Computed values

When Ir(CH2CHCHCH2)Cp adsorbed on Ir(111) precovered with 5.6 CO per nm² (surface cell area 1.61 nm²) is calculated with rev-vdW-DF2, the net QTAIM charge on the adsorbate is 0.44 e, the work function change upon adsorption, ΔΦ is -1.28 eV and the harmonic ν$_{max}$ of the adsorbate is 3159 cm⁻¹.

When gaseous AuMe3(PMe3) (name: trimethyl(trimethylphosphine)gold) is calculated with G0W0@ωB97X-D3(BJ)//ωB97X-D3(BJ) (remark: not checked against measurements), the binding energy of occupied level 7, counted from the highest, with levels of like energy grouped is 12.6 eV, the binding energy of occupied level 8, counted from the highest, with levels of like energy grouped is 12.7 eV, the binding energy of occupied level 9, counted from the highest, with levels of like energy grouped is 13.1 eV, the binding energy of occupied level 10, counted from the highest, with levels of like energy grouped is 13.2 eV, the binding energy of occupied level 11, counted from the highest, with levels of like energy grouped is 14.0 eV and the binding energy of occupied level 12, counted from the highest, with levels of like energy grouped is 14.4 eV.

When F on N's site next to Sc on Ga's site in wurtzite GaN in P63mc (charge +2, Cs symmetry) is calculated with PBEsol at r²SCAN's lattice, the bond length r(F–Sc) in the defect centre is 2.081 Å.

We ran r²SCAN on the (01-12) surface of SiO2 in P3121 (α-quartz structure, 16.0 Å slab, relaxed in the 1×1 cell, cut between atomic planes 0.23 Å apart, with O outermost on one side and Si on the other, on the side cut with Si outermost, for the O atom 0.68 Å below the outermost atom) (remark: a lower magnetic state may have been missed; may depend on the slab's thickness; the slab may have begun to change phase, so it may depend on the thickness; the clean faces are a reconstruction, which may need heat to form; the indices depend on the axes' setting, which may be turned 180° about c from the usual one) and found that its outward displacement from the ideal bulk position is -0.25 Å, its lateral displacement relative to the bulk-terminated position is 0.61 Å, its Bader effective charge Q is -1.62 e and its shortest oxygen-silicon distance is 1.69 Å.

When one impact of a neutral 25 eV Ar atom on clean amorphous InGaZnO$_{4}$ surface (normal incidence, impact line 1.57 Å from a Ga atom 1.9 Å below the top and 1.76 Å from an O atom 2.2 Å below the top, slab at 0 K) is calculated with r²SCAN molecular dynamics (remark: one trajectory, not a mean; a learned potential made the glass), the max. Ar depth relative to the highest host atom (positive below, negative above) is 5.67 Å, the minimum over time of the distance from the projectile to the nearest Ga atom is 1.82 Å, the minimum over time of the distance from the projectile to the nearest In atom is 2.45 Å, the minimum over time of the distance from the projectile to the nearest O atom is 1.88 Å, the minimum over time of the distance from the projectile to the nearest Zn atom is 2.13 Å and the max. recoil energy (target O atoms) is 4.30 eV.

When a pair made of Al substituting for Hf and Ti substituting for Hf (Al$_{\mathrm{Hf}}$–Ti$_{\mathrm{Hf}}$) in HfZrO$_{4}$ in Pc (polar orthorhombic phase, Hf and Zr in alternate (001) planes, charge -2, spin 1/2, about C1 symmetry, nucleus: Ti with 6 O at 1.98 to 2.19 Å, part of the defect and with the most spin) is calculated with DD-PBE0 on HSE06 geometries (remark: not checked against measurements), the quadrupole coupling constant eQV_zz/h for titanium-47 is 44.0 MHz.

When an intermediate of the gas-phase reaction Hf(CH3O)3Cp + cyclo[NHSiH2NHSiH2] → Hf(NHSiH2NHSiH2OCH3)(CH3O)2Cp (singlet, with both the old and the new bonds, off the path; second reactant: a molecular model of a silazane ring of two Si; surface modeled: silicon nitride) is calculated with ωB97X-D3(BJ) (remark: a structure keeps a stray imaginary mode), the entropy change from the isolated reactants at 298 K and 1 bar is -207.4 J/(mol K).

We ran HSE06 on Na substituting for Mg (Na$_{\mathrm{Mg}}$) in rock-salt MgO (charge 0, spin 1/2, about Cs symmetry, nucleus: O with 6 Mg at 2.08 to 2.12 Å, 2.92 Å from the atom with the most spin) (remark: HSE06, which gave the structure, may spread the hole too far; its structure isn't quite that of the measured centre) and found that its oxygen-17 hyperfine interaction tensor eigenvalue closest to zero is 3.69 MHz, its ¹⁷O HFC principal value A$_{ii}$ (second largest in magnitude) is 3.74 MHz, its ¹⁷O HFC principal value A$_{ii}$ (greatest in magnitude) is -10.4 MHz and its A$_{iso}$^core(¹⁷O) is 3.81 MHz.

When Rh on Ga's site in zinc-blende GaP in F-43m (net spin 3 μB at charge -1 and 2 μB at charge -2) is calculated with r²SCAN (remark: this method missed its lab check), the charge-state transition level (−/2−) referenced to the VBM is 1.51 eV and the charge-state transition level (−/2−) under the CBM is 0.34 eV.

When acid hydrolysis of the Zr–O bond in the ZrO$_{2}$ cluster model Zr(OH)$_{3}$-OZr(OH)$_{3}$ by aqueous H$_{3}$O⁺ (hydrolytic pathway, 1 M etchant, 6 added explicit waters) is calculated with ωB97M-V/C-PCM//B3LYP-D4 (remark: this method missed its lab check; the metal has fewer neighbors than in many solids, so may react far more easily than its film; the metal may hold too few waters; ωB97M-V's barriers on metals are below measured ones; forms with a further bridge, which can be much lower, were left out), the Δ‡G at 25 °C (greatest increase from the reactants or any preceding local minimum) is 71.5 kJ/mol and the decadic logarithm of the Eyring–Polanyi rate per bond in s⁻¹ at 25 °C with etchant at 1 mol dm⁻³ is 0.3.

We ran HSE06 on Sb on the Ga site (Sb$_{\mathrm{Ga}}$) in zinc-blende GaSb (lowest-energy configuration for each charge state) (remark: not checked against measurements) and found that its shift of the defect formation energy on -1.5% hydrostatic volume change, q = +2, Fermi level pinned at the valence band maximum is 104 meV, its shift of the defect formation energy on +1.5% hydrostatic volume change, q = +2, Fermi level pinned at the valence band maximum is -98 meV, its change in defect formation energy at -2% biaxial strain in the (001) plane for charge state +2, with the Fermi level at the VBM is 320 meV, its change in defect formation energy at +2% biaxial strain in the (001) plane for charge state +2, with the Fermi level at the VBM is 128 meV, its ΔE$_{f}$ (q = +2, E$_{F}$ = E$_{VBM}$) at -1% strain under uniaxial stress along [110] is 159 meV and its ΔE$_{f}$ (q = +2, E$_{F}$ = E$_{VBM}$) at +1% strain under uniaxial stress along [110] is 30 meV.

We ran r²SCAN+rVV10 on the reaction H(surface) + HBr(g) → Br(surface) + H2(g) on 4H-SiC(0001) with a full H monolayer on the surface Si atoms, after 1.0 nm⁻² of the H have been replaced by Br (0.98 nm² surface cell) (remark: this method missed its lab check on metals; on the hexagonally stacked one of this polytype's two terraces) and found that its mean reaction energy between zero coverage and this coverage is -0.96 eV.